First-principles data

compound; symmetry; case; functional; remark; result
rhombohedral Tm(HCO₂)₃ (thulium formate); R3m; conduction-band electrons; r2SCAN+SOC; -; "Seebeck coefficient at 900 K (doping 1e+18 per cm³) -733 μV/K; Seebeck coefficient at 900 K (doping 1e+19 per cm³) -535 μV/K; Seebeck coefficient at 900 K (doping 1e+20 per cm³) -339 μV/K; Seebeck coefficient at 900 K (doping 1e+21 per cm³) -158 μV/K"
rhombohedral GeNb(PO₄)₃; R3c; -; r²SCAN; -; "refractive indices for light polarised (across c) 1.776; refractive indices for light polarised (along c) 1.737"
SrZn2As2; P-3m1; electrons; r2SCAN+SOC; The undoped crystal's own electrons and holes change the coefficient by 10 μV/K or more up to 10¹⁸ per cm³ at 900 K, and the second set's often at heavier doping and lower temperature too. Those values hang on the gap, and on giving electrons and holes the same relaxation time. r2SCAN usually makes a gap too narrow. HSE06 gives these bands a gap of 1.05 eV; "highest power factor over relaxation time (300 K) 9.3 ×10¹⁰ W/(m K² s); highest power factor over relaxation time (600 K) 33 ×10¹⁰ W/(m K² s); highest power factor over relaxation time (900 K) 63 ×10¹⁰ W/(m K² s)"
ZnBeTe2; Pmn21; -; r²SCAN; -; "powder d 14.3 pm/V; largest d with pump and harmonic polarised alike 32.6 pm/V; Miller ratio 0.058 pm/V"
Cu2MgSiTe3S; Cm; -; r2SCAN+rVV10; -; "rms displacement at 298 K (Cu, a) 0.131 Å; rms displacement at 298 K (Cu, b) 0.131 Å; rms displacement at 298 K (Cu, c) 0.133 Å; rms displacement at 298 K (Mg, a) 0.120 Å; rms displacement at 298 K (Mg, b) 0.126 Å; rms displacement at 298 K (Mg, c) 0.139 Å"
trigonal MgZnNiF₆; P3̄1c; -; r2SCAN+U; -; isochoric specific heat at 298 K 0.714 J/(g K)
triclinic C₂H₉NO₆P₂; P1̄; hole carriers; HSE06+SOC; -; "Seebeck coefficient at 900 K (doping 1e+18 per cm³) 778 μV/K; Seebeck coefficient at 900 K (doping 1e+19 per cm³) 579 μV/K; Seebeck coefficient at 900 K (doping 1e+20 per cm³) 381 μV/K; Seebeck coefficient at 900 K (doping 1e+21 per cm³) 183 μV/K"
trigonal PbAc₃Ga₅O₁₄; P321; at 600 K; r²SCAN; -; "frequency below which heat is carried in 100 nm grains (50%) 54 cm-1; frequency below which heat is carried in 100 nm grains (90%) 405 cm-1"